First-principles data

With GGA-PBEsol, we obtain for a (11-20)-oriented surface of CrZrCN (R3m, rhombohedral) (d_slab = 7.9 Å) (remark: not the ground state; doubtful) a surface energy of 2.51 J/m2. Calculations on the (110) surface of DyAu2In (Fm-3m) (9.8 Å film) with GGA-PBEsol yield a surface energy of 0.93 J/m2. Calculations on In substituting for Zn in BaZnSe2 (P42/m) (1 in 8) with HSE yield a lattice constant a of 7.343 Å, a lattice constant c of 5.400 Å, a mean distance from the doped site to its 6 nearest neighbours of 2.751 Å and a change in volume per atom of 1.729 %. With HSE03, we obtain for iridium at the cobalt position (Ir(Co)) in Rb2RhCo2S4 (Fmmm, orthorhombic) (site fraction 1/8) a theoretical widest gap near the Fermi level of 1.115 eV, a theoretical gap between filled and empty levels of 1.115 eV, a net spin moment of the cell of 12 μB and a largest spin moment on one atom of 1.347 μB.